Q: What does r2SCAN meta-GGA give for MnAl7Nb8O31F (Pm)?
A: The E_f is -3.0 eV/atom.

Task: estimate the HSEsol result for BiBO3 (P212121).
Answer: E_f -1.9 eV/atom

Task: estimate the r2SCAN meta-GGA result for Si5As6O25 (R3, No. 146).
Answer: E_f -1.9 eV/atom

Q: What does r²SCAN+rVV10 give for SbF5 (C2/c, No. 15)?
A: The E_f is -2.4 eV/atom.

Q: What does r2SCAN meta-GGA give for RbBe2(BO3)F2 (R32, No. 155)?
A: The E_f is -3.0 eV/atom.

Q: What does DFT (PBEsol) give for Ti2CdN (P-3m1, No. 164)?
A: The E_f is -1.1 eV/atom.

Q: What does r²SCAN+rVV10 give for Ca4PBr5 (C2/m, No. 12)?
A: The E_f is -2.1 eV/atom.

Q: What does r²SCAN+rVV10 give for CsNb13Bi2 (P4/nmm, No. 129) (NSP calculation)?
A: The E_f is 0.0 eV/atom.

Q: What does r²SCAN+rVV10 give for ordered In2Se2.5S0.5 (C2/m, No. 12)?
A: The E_f is -0.6 eV/atom.

Q: What does r2SCAN meta-GGA give for ThCoH2 (Cmcm, No. 63)?
A: The E_f is -0.4 eV/atom.

Task: estimate the r²SCAN+rVV10 result for Cs6Tl2YTe4F23 (P-1, No. 2).
Answer: E_f -2.6 eV/atom

Task: estimate the r2SCAN meta-GGA result for Ta3CuC2 (P63/mmc, No. 194).
Answer: E_f -0.4 eV/atom